Computed values

Compound, System, Functional, Cu-Br bond order (Wiberg), Lowest Cu–OH2 Wiberg bond index, Highest Wiberg bond index (WBI) between Cu and a coordinated water molecule
aqueous [CuBr(H2O)4]⁺, "square pyramidal, doublet", ωB97M-V/SMD//B3LYP-D4 with no outer waters, 0.41, 0.07, 0.18